First-principles data

Compound, Case, Method, Remark, Result
gas-phase reaction Co(CO)3(NO) → Co(CO)3 + NO, -, RPBE//PBE0-D3(BJ), not checked against measurements, molar enthalpy of reaction at 298 K 253.7 kJ/mol
the gas-phase reaction cyclo[C(CH2CH3)CH2CH2CHCHCH] → cyclo[C(CH2CH3)CH2CHCHCHCH] + H, -, RPBE//PBE0-D3(BJ), not checked against measurements, molar enthalpy of reaction at 298 K 280.3 kJ/mol
the gas-phase reaction InMe2(tBu) → InHMe2 + Me2C=CH2, -, ωB97M-V//PBE0-D3(BJ) in PySCF, not checked against measurements, "reaction enthalpy change, ΔH_rxn (298 K) 68.0 kJ/mol"
gas-phase reaction Si3H8 → Si(SiH3)2 + H2, -, r2SCAN-D4//PBE0-D3(BJ), -, "reaction enthalpy change, ΔH_rxn (298 K) 237.7 kJ/mol"
the gas-phase reaction AsH2Ph → AsH + C6H6, -, ωB97M-V//PBE0-D3(BJ), not checked against measurements, "reaction enthalpy change, ΔH_rxn (298 K) 120.0 kJ/mol; reaction Gibbs energy, ΔrG, at T = 298 K and p = 1 bar 83 kJ/mol; reaction Gibbs energy, ΔrG, at T = 500 K and p = 1 bar 57 kJ/mol; reaction Gibbs energy, ΔrG, at T = 700 K and p = 1 bar 32 kJ/mol"
gas-phase reaction Ir(MeCp)(chd) → Ir(MeCp) + chd, "chd: 1,3-cyclohexadiene", RPBE//PBE0-D3(BJ), not checked against measurements, molar enthalpy of reaction at 298 K 382.7 kJ/mol
the gas-phase abstraction Ru(acac)2(CO)2 + H → Ru(CH3C(O)CHC(CH2)O)(acac)(CO)2 + H2, acac: acetylacetonate, r2SCAN-D4//ωB97X-D3(BJ), the same calculation in ωB97M-V missed its lab check on transition metals' reaction enthalpies, enthalpy change from reactants to products at 298 K -56.6 kJ/mol
gas-phase reaction SiMe3Cl + NH3 → SiMe2Cl(NH2) + CH4, -, PBE0-D3(BJ), -, "reaction enthalpy change, ΔH_rxn (298 K) -58.9 kJ/mol; entropy of reaction at 298 K and 1 bar -1 J/(mol K)"
gas-phase reaction Si(CH3)3(OC(CH3)(CHC(CH3)(O))) → Si(CH3)3(OH) + CH3C(O)CHCCH2, -, rev-vdW-DF2//PBE0-D3(BJ), not checked against measurements, molar enthalpy of reaction at 298 K 122.9 kJ/mol
the gas-phase reaction CH3C(O)CHCCH2 → CH2CCHCO + CH3, -, r2SCAN-D4//PBE0-D3(BJ), not checked against measurements, molar enthalpy of reaction at 298 K 333.7 kJ/mol
protolytic elimination of HCl from WOCl₄ + HCOOH to form WO(HCOO)Cl₃ in the gas phase, -, ωB97M-V//ωB97X-D3(BJ), this method missed its lab check on transition metals' reaction enthalpies, enthalpy change from reactants to products at 298 K -10.3 kJ/mol; reaction Gibbs energy ΔrG at 100 °C and 1 bar -1.7 kJ/mol; reaction Gibbs energy ΔrG at 200 °C and 1 bar 0.3 kJ/mol; reaction Gibbs energy ΔrG at 300 °C and 1 bar 2.2 kJ/mol; reaction Gibbs energy ΔrG at 400 °C and 1 bar 3.9 kJ/mol
the gas-phase oxidative addition Rh(CH2CHCH2)(CO) + HCl → RhH(CH2CHCH2)Cl(CO), -, r2SCAN-D4//ωB97X-D3(BJ), the same calculation in ωB97M-V missed its lab check on transition metals' reaction enthalpies, enthalpy change from reactants to products at 298 K -119.9 kJ/mol